## GaSeI in Pca21
r2SCAN+rVV10 results
mean atomic volume: 32 Å³/atom

## BiSc$_6$Sb$_3$As$_2$ in C2/m
r²SCAN results
R at λ = 450 nm: 46 %
R at λ = 550 nm: 42 %
R at λ = 633 nm: 43 %
R at λ = 650 nm: 43 %